crystal  system  theory  remark  result
initially clean InP(110) with 2.0 adsorbed HF molecules per nm²  removal of one surface atom as InF3(g), surface area of 1.47 nm² per cell  rev-vdW-DF2//r2SCAN+rVV10  not checked against measurements; a rebuilt layer, which a real surface needn't reach; an upper bound  ΔE_rem (minimum over sites found, any ligands supplied by the surface) 3.86 eV
aqueous-phase Ge–H bond breaking induced by OH⁻ in the Ge(SiH3)(OH)2–H cluster representing SiGe  3 extra explicit H2O, [etchant] = 1 M, associative pathway  r2SCAN-D4/SMD//B3LYP-D4  this method missed its lab check; the change with temperature is unreliable; ωB97M-V's barriers for Ge and SiGe are far above those from measured etch rates  log10 of the Eyring rate constant per bond (s⁻¹) at 80 °C and 1 M etchant 0.1
a vacancy of N at the 180° domain wall on (21-30) in wurtzite AlN  an IDB* with a kink every 2½ cells, whose step moves those kinks, charge +1, one defect per 82 Å² of wall  HSE06 on r2SCAN+rVV10 geometries  not checked against measurements; uncorrected for its images' field, which can attract the wall  binding energy between defect and domain wall, E_b > 0 for attraction 0.216 eV; magnitude of the defect energy difference between the two domains 0.000 eV
a-In–Ga–Zn–O with cation ratio In:Ga:Zn = 1:1:4  In atom (bonded to 5 O; 3.40 Å from the defect) at interstitial H (charge -1; as H on metal; nearest metals Ga at 1.6 Å, In at 2.2 Å, Zn at 2.5 Å, In at 3.4 Å and Ga at 3.5 Å)  HSE06 on r2SCAN geometries  such values missed their lab check, which had only other elements; a learned potential made the glass; usually not the lowest form at this charge; includes a lasting rearrangement of the glass  ¹¹⁵In quadrupole coupling C_Q (eQV_zz/h) 240 MHz
Rh(CH2CHCH2)(CH2CHCH) adsorbed on the Rh (211) facet  -  rev-vdW-DF2  this method missed its lab check  ΔE_f (vs. Rh(s), CH4(g), H2(g)) 3.90 eV
elementary step Ir(C2H4)(acac)* → Ir(C2H4)* + acac* over the Ir(211) slab  acac: acetylacetonate  RPBE//rev-vdW-DF2  -  energy barrier for the surface reaction from the adsorbed initial state 0.23 eV
a-In–Ga–Zn–O with cation ratio In:Ga:Zn = 4:1:1  O atom (neighbours Ga at 2.05 Å (which has 5 O), In at 2.11 Å (5 O), In at 2.24 Å (6 O), In at 2.29 Å (6 O)), pristine structure from quench run 1, 1 eV line broadening, absolute energy scale set by the measured peak of ZnO  LAK with a full core hole on r2SCAN geometries  such values missed their lab check; a learned potential made the glass  O K-edge absorption onset at a cross section of 0.25 Mb 531.77 eV; O K-edge XAS intensity-weighted average energy (IWAE, 528–548 eV) 538.27 eV; photon energy of the 1st of 2 absorption maxima at the oxygen K edge 533.3 eV; absorption peak position E_peak at the O K edge (peak 2 of 2) 538.2 eV
interstitial H in amorphous In-Ga-Zn oxide (In:Ga:Zn = 3:1:1)  mean over O sites bonded to 3 In  r²SCAN  a learned potential made the glass; not checked against measurements  ΔE relative to the O-site average, q = +1 -0.26 eV
Al_Pt in the outermost atomic layer of Pt(111)  -  BEEF-vdW on rescaled rev-vdW-DF2 geometries  the same calculation in rev-vdW-DF2 missed its lab check on pure metals  formation energy of substitutional Al on the Pt site (referenced to the elemental solids) -2.39 eV; energy of the impurity at this site relative to the same kind of site 4.6 Å deep (negative means more stable here) 0.41 eV
adsorbate-free Mo (110) facet  surface Mo atom (bonded to 10 Mo, and to 2 C of the adsorbate; level with the adsorbate-free surface's top heavy atom; one of 2 alike) beside the adsorbed product of the step W(CO)5* → W(CO)4* + CO* (earlier: W(CO)6 dissociates at its bond to CO), 0.89 nm⁻² coverage  PBEsol ΔSCF on r2SCAN+rVV10 geometries  its lab check passed, but had no case like this; the product may have lower forms  Fermi-referenced Mo 3d5/2 XPS binding energy calibrated to a single measured peak 227.59 eV; ΔBE(Mo 3d5/2) vs. the substrate peak -0.31 eV
bare (0001) face of ruthenium  tricarbonyl(2,3-dimethylbutadiene)ruthenium adsorbed on a full inhibitor layer of butanal (bound by butanal → C4H7O* + ½ H2; 3.8 per nm²), 1.57 nm² supercell, gas pressure 10 Pa  transition-state theory on optB88-vdW//r2SCAN+rVV10  not checked against measurements; with estimated vibrations  log₁₀ of the equilibrium fractional surface coverage of the undissociated molecule at 250 °C, reactions excluded -8.1
C replacing N at the 180° (10-10) DW in wurtzite-phase AlN  IDB*-type zigzag wall, +2% biaxial c-plane strain, defect charge -1, wall area per defect 93 Å²  r2SCAN+rVV10  -  minimum C bond length at the lowest-energy domain-wall site 1.90 Å; Bader charge of C at its most stable site at the domain wall -3.10 e; min. C bond length (preferred domain) 1.91 Å; Q_B(C), lower-energy domain -3.09 e
a single Cu adatom on monolayer MoS2 under 1.5% of biaxial tension  -  r2SCAN+rVV10  -  closest S separation at the diffusion saddle point (lowest-barrier hop) 2.20 Å; adatom height at the transition state of the easiest hop, relative to the clean surface's outermost atom 1.49 Å; net atomic charge from Bader analysis at the saddle of the easiest hop 0.41 e; absolute value of the Hirshfeld-projected spin moment on the adatom, easiest-hop TS 0.28 μ_B
gaseous Si(NMe2)(OH)  name: (dimethylamido)(hydroxo)silicon  ωB97X-D3(BJ)  -  Hirshfeld charge on Si 0.22 e; Hirshfeld charge of the dimethylamido group -0.07 e; Hirshfeld charge on the OH ligand -0.15 e
Si  interstitial Na (Na_i) diffusion, path: the lowest for long-range travel, charge +1  r²SCAN  this method missed its lab check  lowest principal value of the elastic dipole difference, saddle point minus orientation-averaged ground state (positive = expansive) -5.3 eV; ΔP_2 (ΔP_1 ≤ ΔP_2 ≤ ΔP_3), principal values of the saddle-point elastic dipole minus the orientation-averaged ground-state dipole, positive = expansive 5.8 eV; maximum eigenvalue of the elastic dipole difference P_saddle − ⟨P_gs⟩, with ⟨ ⟩ the average over orientations (positive = expansive) 5.8 eV
180° ferroelectric domain wall parallel to (110) in the polar orthorhombic (Pca2_1) phase of ZrO2  a twin that exchanges a and b, by the operation (b,-a,-c)  r2SCAN+rVV10  not checked against measurements  polarization discontinuity across the wall, O retained in its cation tetrahedron 107.4 μC/cm2; expansion across the domain wall 7 pm